{"compound": "isolated Mo adatom on Mo(110) with 0.25 ML of Mg substituted into the surface layer", "method": "PBEsol", "remark": "not checked against measurements; the added element's arrangement is assumed", "Ea for hopping along the fast-diffusion direction [eV]": 1.939, "exchange diffusion barrier with a surface atom [eV]": 1.861}
{"compound": "a single Mo adatom on Cu(111) with Ge in a quarter of its top layer", "method": "r2SCAN+rVV10", "remark": "not checked against measurements; the added element's arrangement is assumed", "Ea for hopping along the fast-diffusion direction [eV]": 0.069}
{"compound": "isolated C adatom on W(110)", "method": "RPBE", "remark": "the same calculation in r2SCAN+rVV10 missed its lab check on barriers", "Ea for hopping along the fast-diffusion direction [eV]": 1.045}
{"compound": "single Cu adatom on Ru(0001) with 0.25 ML Ge substituted into the top layer", "method": "RPBE", "remark": "not checked against measurements; the added element's arrangement is assumed", "Ea for hopping along the fast-diffusion direction [eV]": 0.258}
{"compound": "isolated W adatom on Ir(100)", "method": "r2SCAN+rVV10", "remark": "this method missed its lab check on barriers", "Ea for hopping along the fast-diffusion direction [eV]": 1.739, "exchange diffusion barrier with a surface atom [eV]": 0.973}